First-principles data

## Ti8N5 (P-4m2)
DFT (r2SCAN) results
computed band gap: 0.0 eV

## TiGeO4 (Cmmm), H in an interstitial position, in the growth regime where the defect forms most readily
r2SCAN with HSE06 band edges results
remark: further charges may be stable
formation energy with Fermi level at valence band top (charge +1): -1.71 eV
formation energy with Fermi level at valence band top (charge 0): 1.08 eV

## Cd2OS (I-42d), Cd interstitial migration, ion charge: 2, path: the easiest
HSE06 on a learned potential's paths results
migration barrier: 0.34 eV

## Ta3Ni2Si(111) surface (Fd-3m), top layer half a plane of Ta, then 3 Ni
DFT (r2SCAN) results
work function: 4.1 eV